DFT-PBEsol predicts that Ti6CoBi2 (P-62m) has a bulk modulus B of 118 GPa.